With r2SCAN, we obtain for Au3AgMg4 [R-3m] (remark: metallic, and in good metals electrons carry most of the heat) a ratio of bulk modulus to shear modulus of 2.64, a longitudinal speed of sound of 3.71 km/s, a transverse speed of sound of 1.86 km/s, a mean sound speed of 2.09 km/s, a Debye temp. of 239 K and a κL,min of 0.61 W/(m·K).
Calculations on MnAuAl [P63/mmc] with r2SCAN (remark: metallic, and in good metals electrons carry most of the heat) yield a ratio of bulk modulus to shear modulus of 2.17, a longitudinal speed of sound of 4.47 km/s, a transverse speed of sound of 2.39 km/s, a mean sound speed of 2.67 km/s, a Debye temp. of 316 K and a κL,min of 0.82 W/(m·K).
With r2SCAN, we obtain for Ni4VZr2As4 [Pm] (remark: metallic, and in good metals electrons carry most of the heat) a ratio of bulk modulus to shear modulus of 1.95, a longitudinal speed of sound of 5.55 km/s, a transverse speed of sound of 3.06 km/s, a mean sound speed of 3.41 km/s, a Debye temp. of 409 K and a κL,min of 1.1 W/(m·K).
With r2SCAN, we obtain for Rh9CrTi2 [P4/mmm] (remark: metallic, and in good metals electrons carry most of the heat) a ratio of bulk modulus to shear modulus of 1.74, a longitudinal speed of sound of 6.35 km/s, a transverse speed of sound of 3.62 km/s, a mean sound speed of 4.02 km/s, a Debye temp. of 499 K and a κL,min of 1.3 W/(m·K).